{"formula": "w-AlN", "case": "pair made of S substituting for N and Li substituting for Al, charge +1, spin 1, about Cs symmetry, nucleus: N with 3 Al at 1.89 to 1.93 Å and 1 Li at 2.10 Å, with the most spin, mean of 2 alike", "xc": "HSE06", "isotropic ¹⁴N hyperfine coupling a [MHz]": 11.2, "axial ¹⁴N hyperfine coupling b (A∥ = a + 2b) [MHz]": 17.8, "quadrupole coupling eQVzz/h of ¹⁴N [MHz]": 5.45, "field-gradient asymmetry η": 0.04, "net spin on the atom (in its Voronoi cell) [electrons]": 0.756, "net s spin on the atom (in its PAW sphere) [electrons]": 0.018}
{"formula": "alpha-GaN", "case": "pair made of F substituting for N and Cd substituting for Ga, charge 0, spin 1/2, about C1 symmetry, nucleus: N with 4 Ga at 1.93 to 1.95 Å, 1.94 Å from the atom with the most spin, the lower in isotropic coupling's size of 2 such", "xc": "DD-PBE0 on HSE06 geometries", "remark": "this charge is never the stable one", "isotropic ¹⁴N hyperfine coupling a [MHz]": 30.0, "axial ¹⁴N hyperfine coupling b (A∥ = a + 2b) [MHz]": 3.00, "quadrupole coupling eQVzz/h of ¹⁴N [MHz]": -0.22, "net spin on the atom (in its Voronoi cell) [electrons]": 0.069}
{"formula": "hexagonal BN", "case": "pair made of the B vacancy and a N antisite on the B site, at the measured lattice, charge 0, spin 1/2, about Cs symmetry, nucleus: N with 2 B at 1.38 to 1.40 Å, 2.47 Å from the atom with the most spin", "xc": "r²SCAN on HSE06 geometries", "remark": "in a test radical the isotropic part was over 25% off the all-electron value", "isotropic ¹⁴N hyperfine coupling a [MHz]": 106, "axial ¹⁴N hyperfine coupling b (A∥ = a + 2b) [MHz]": 19.3}